Simulation summary

monoclinic RuFe6 in C2/m, No. 12
functional: DFT (LDA)
remark: doubtful: it includes the strain energy of another functional's geometry
ΔEf: 0.1 eV atom⁻¹

monoclinic BeZn3Te4 in Cm, No. 8, Cm configuration, 46% heteroatomic pairs
functional: DFT-PBE
ΔEf: -0.4 eV atom⁻¹

CuZrN2 in R-3m
functional: WC
remark: doubtful
ΔEf: -0.8 eV atom⁻¹

GeSi4C5 in Imm2
functional: DFT-r2SCAN
ΔEf: -0.2 eV atom⁻¹

orthorhombic NdNi8SiP4 in Pmmn, No. 59
functional: DFT-PBE
ΔEf: -0.7 eV atom⁻¹

InGa4P3Sb2 in Cm
functional: DFT-PBEsol
ΔEf: -0.2 eV atom⁻¹

tetragonal WVGe2Si2 in P4mm, No. 99
functional: LAK
remark: doubtful: it includes the strain energy of another functional's geometry
ΔEf: 0.0 eV atom⁻¹

rhombohedral ordered Hf0.25Zr0.75O2 in R-3m, No. 166
functional: DFT-PBE
ΔEf: -3.4 eV atom⁻¹